First-principles data

[PBEsol+D3] C6H28N6S6Si2 [P-1]: computed electronic band gap = 3.2 eV
[PBEsol+DMFT] trigonal Hf₃Ta₂RuN₆ [P3m1]: computed electronic band gap = 0.0 eV
[hybrid DFT (HSE06)] tetragonal MgLa₂Cu₃Al₄ [P4̄m2], -1.2% biaxial strain in the (100) plane: computed electronic band gap = 0.0 eV
[HSEsol] VBAsO [P4/nmm]: computed electronic band gap = 0.0 eV
[HSE06+D3(BJ)] tetragonal TaNbSe [P4mm], P4mm order with 27% unlike pairs: computed electronic band gap = 0.0 eV
[M06-HF] wolframite-type scandium orthotantalate, -2.4% uniaxial strain along [010]: computed electronic band gap = 12.9 eV
[hybrid DFT (HSE06)] monoclinic CoNiAl₂ [P2₁/m], on the lattice of CoNiSi2: computed electronic band gap = 0.0 eV
[B3PW91] tetragonal CaInAlSe₄ [I4̄], +2% biaxial strain in the (100) plane, other dimensions held: computed electronic band gap = 3.5 eV
[hybrid DFT (HSE06)] monoclinic ordered Hf₁.₅Zr₀.₅Ni₂GaSb [C2], +2.4% uniaxial strain along [001]: computed electronic band gap = 0.6 eV
[hybrid DFT (HSE06)] orthorhombic ordered Ge₀.₅Si₃.₅C [Imm2], +1.5% shear strain between [010] and [001]: computed electronic band gap = 0.0 eV
[DFT (r2SCAN)] monoclinic Sc₆Zn₆SnPb₂ [C2/m], at 3 GPa: computed electronic band gap = 0.0 eV
[DFT (r2SCAN)] rhombohedral In₂Al₅P₆As [R3m], -0.75% biaxial strain in the (11-20) plane: computed electronic band gap = 1.5 eV